formula  space group  system  method  remark  electron band mass [m_e]
AgTlTe  No. 62  -  DFT (r2SCAN)  -  0.21
LiCaPbNbO6  F-43m  -  DFT (PBEsol)  -  0.30
Hf2GeSiO8  C2/m  -  mBJ  -  0.50
ordered In0.4Ga0.6P0.6As0.4  No. 8  -  DFT (PBE)  -  0.04
W3MoSe8  P-6m2  at 8 GPa  PBE+D3(BJ)  -  0.38
Na2PbTiO4  I-4m2  -  DFT (PBE)  doubtful  0.99
Sr2AlNbO6  P4/mmm  -1% biaxial strain in the (100) plane  DFT-LDA  -  0.39
HfZr2GeO8  No. 38  -  r²SCAN+rVV10  -  0.63
perovskite YCrO3  -  biaxial ε∥ = -1%, (100) plane  DFT (PBE)  not the ground state; doubtful  2.44
HfSn3O8  No. 65  -  DFT (r2SCAN)  -  0.29
WS2  No. 194  -  DFT-LDA  -  0.47
ScInN2  Pmn21  +2.4% uniaxial strain along [001]  WC  -  0.33